KGaTe2 (I-42d); G₀W₀@r2SCAN; calculated excess of the least direct gap over the band gap by G0W0, before the exciton: 0.00 eV
TaAuMg₂O₆ (P2₁/m); G₀W₀@r2SCAN; calculated excess of the least direct gap over the band gap by G0W0, before the exciton: 0.17 eV
Mo₅SrO₈ (P2₁/c); G₀W₀@r2SCAN; calculated excess of the least direct gap over the band gap by G0W0, before the exciton: 0.00 eV